Computed values

crystal, method, result
"Fm-3m Rb2Se(110) on Pm-3m BaSnO3(110), fit 2", r2SCAN+rVV10, work of separation 0.943 J/m²; shortest distance across 2.77 Å; interface dipole -2.04 eV
MnIr(110) (P4/mmm)/TiSi2(021) (Cmcm) interface, r2SCAN+rVV10, work of separation 4.47 J/m²; shortest distance across 2.26 Å; contact potential -0.00894 eV
YB12(110) (Fm-3m)/Ca2Ta2O7(110) (Fd-3m) interface, r2SCAN+rVV10, shortest distance across 1.48 Å; interface dipole -0.185 eV
P63/mmc Ti(10-11) on Pm-3m CoAl(110), r2SCAN+rVV10, work of separation 4.44 J/m²; shortest distance across 2.26 Å; contact potential -0.992 eV